{"compound": "Sc8TaSbS4", "space_group": "Amm2, no. 38", "method": "TPSS", "remark": "doubtful: it includes the strain energy of another functional's geometry", "formation energy referenced to the Cmcm phases of Sc4SbS2 and Sc4TaS2 [meV atom⁻¹]": -8.341}